First-principles data

According to PBEsol on HSE06 geometries, substitutional Mo on the Ge site in rutile germanium dioxide (charge 0, spin 1, about D2h symmetry, nucleus: Ge with 6 O at 1.88 to 1.90 Å, 3.45 Å from the atom with the most spin, mean of 4 alike) has a CQ(⁷³Ge) of 12.7 MHz and a Voronoi atomic spin population ρ of 0.006 electrons.
At the HSE06 hybrid DFT level, a Fe–Ge defect pair (Fe_{Ga}–Ge_{Ga}) in wurtzite gallium nitride (charge +1, spin 5/2, about Cs symmetry, nucleus: Ge with 4 N at 1.88 Å, part of the defect, 3.2 Å from the atom with the most spin) shows a CQ(⁷³Ge) of -2.35 MHz, an EFG asymmetry parameter η of 0.52, a Voronoi atomic spin population ρ of 0.008 electrons, a s-projected spin magnetization within the atom's PAW sphere of 0.001 electrons, a p-projected spin magnetization within the atom's PAW sphere of 0.004 electrons and a Nd↑ − Nd↓ in the atom's PAW sphere of 0.002 electrons.
At the PBEsol on HSE06 geometries level, a Ge–S defect pair (Ge_{C}–S_{C}) in cubic diamond (carbon) (charge -1, spin 1/2, about Cs symmetry, nucleus: Ge with 3 C at 1.77 to 1.78 Å and 1 S at 1.98 Å, part of the defect, 2.71 Å from the atom with the most spin) shows a CQ(⁷³Ge) of -16.5 MHz and a Voronoi atomic spin population ρ of 0.008 electrons.
At the HSE06 hybrid DFT level, a Ge–Si defect pair (Ge_{La}–Si_{La}) in hexagonal lanthanum oxide (charge +1, spin 1/2, about C1 symmetry, nucleus: Ge with 3 O at 1.80 to 1.87 Å, part of the defect and with the most spin) (remark: this charge is never the stable one) shows a CQ(⁷³Ge) of -27.7 MHz, an EFG asymmetry parameter η of 0.25, a Voronoi atomic spin population ρ of 0.496 electrons, a s-projected spin magnetization within the atom's PAW sphere of 0.174 electrons, a p-projected spin magnetization within the atom's PAW sphere of 0.160 electrons and a Nd↑ − Nd↓ in the atom's PAW sphere of 0.006 electrons.